{"compound": "SnSi4C5", "space_group": "Cm", "method": "optB88-vdW", "theoretical lowest direct bandgap [eV]": 1.480}
{"compound": "ZrSe2 (zirconium selenide)", "space_group": "P-3m1, no. 164", "method": "PBE+D3(BJ)", "remark": "without LO-TO splitting", "highest phonon wavenumber at q = 0 (without LO–TO splitting) [cm⁻¹]": 249}
{"compound": "VTi3Si8", "space_group": "Amm2", "method": "PET-MAD-S 1.6 (machine-learned potential)", "average volume per atom [Å^3/atom]": 13.7}
{"compound": "Pb2SnTiO6 (lead tin titanium oxide)", "space_group": "P4mm, no. 99", "method": "DFT-PBE", "theoretical lowest direct bandgap [eV]": 2.058}
{"compound": "HfMo5N6", "space_group": "P-31m", "method": "DFT-PBEsol", "density of electronic states g(E) within roughly 0.4 eV on either side of the Fermi level [states/eV per atom]": 0.476}
{"compound": "Hf4S5Te3", "space_group": "Pm, no. 6", "method": "PBE+D3(BJ)", "ΔHf [eV/atom]": -1.35}
{"compound": "low cristobalite (O2Si)", "system": "under biaxial strain of +3.6% in the (001) plane, other dimensions fixed", "method": "DFT-PBEsol", "static dielectric constant ε0": 3.9, "measured": "unstrained O2Si (cristobalite, P41212): static permittivity = 3.81 (ceramic, microwave frequency)"}
{"compound": "VCrO3 (vanadium chromium oxide)", "space_group": "R32, no. 155", "method": "DFT-PBE", "remark": "not the ground state", "average volume per atom [Å^3/atom]": 9.9}
{"compound": "Sn2GeSi3N8", "space_group": "Pm", "system": "+1.5% biaxial strain in the (001) plane", "method": "revPBE+D3(BJ)", "electron effective mass [m0]": 0.33}
{"compound": "TaO (tantalum oxide)", "space_group": "Pm-3m, no. 221", "method": "DFT (r2SCAN)", "isotropic Poisson ratio (VRH)": 0.239, "polycrystalline longitudinal elastic wave velocity vl [km/s]": 6.294, "vt (polycrystal) [km/s]": 3.687, "Debye temperature derived from elastic moduli [K]": 525.5}
{"compound": "MoS2 (molybdenum sulfide)", "system": "freestanding sheet", "method": "DFT (LDA)", "E_vac − E_VBM [eV]": 6.16}
{"compound": "TiW2 intermetallic", "space_group": "Fmmm, no. 69", "method": "CHGNet 0.3.0 (machine-learned potential)", "K0 [GPa]": 264}